{"compound": "Ge4MnNi3Sr2", "space_group": "#21", "system": "substitutional zinc on the nickel site (5-fold site), 1 in 9", "method": "PBEsol+DMFT", "largest lasting moment of a d shell in the paramagnet [μB]": 3.064, "largest instantaneous moment of a d shell [μB]": 3.342}
{"compound": "BiLaNi2Sb", "space_group": "#129", "method": "PBEsol+DMFT", "largest lasting moment of a d shell in the paramagnet [μB]": 0.058, "largest instantaneous moment of a d shell [μB]": 0.958, "mass enhancement of the quasiparticles": 1.232}
{"compound": "GaNi4SbZr2", "space_group": "#12", "method": "PBEsol+DMFT", "largest lasting moment of a d shell in the paramagnet [μB]": 0.070, "largest instantaneous moment of a d shell [μB]": 1.030, "mass enhancement of the quasiparticles": 1.188}
{"compound": "MnRuVZn", "space_group": "#216", "system": "substitutional palladium on the ruthenium site, 1 in 8", "method": "PBEsol+DMFT", "largest lasting moment of a d shell in the paramagnet [μB]": 2.263, "largest instantaneous moment of a d shell [μB]": 2.827}